Calculated properties

In the lab, TiS2 (P-3m1) shows a bulk modulus of 45.9 GPa. Calculations on titanium disulphide (P63/mmc) with DFT-LDA yield a B_0 of 58 GPa. Calculations on Na2Sb4O11 (R-3c) (-1% biaxial strain parallel to (10-10)) with r2SCAN meta-GGA yield a strain energy of 2.115 meV atom⁻¹ and an average in-plane stress (σ_xx + σ_yy)/2 (tensile > 0) of -2.710 GPa. Calculations on a freestanding sheet of ordered Hf0.5Ti0.5Se2 with GGA-PBE yield a cell length a of 3.663 angstrom, a lattice parameter b of 6.344 angstrom, a ⟨d_NN⟩ of 2.605 angstrom, a separation of the outermost nuclei along the surface normal of 3.171 angstrom, a minimum distance from Se to its nearest neighbors of 2.592 angstrom and a longest Se–X distance (X = first-shell neighbor) of 2.668 angstrom. Calculations on sodium rhenate(VII) (I41/a) with PBEsol+U yield a calculated E_g^dir of 3.496 eV.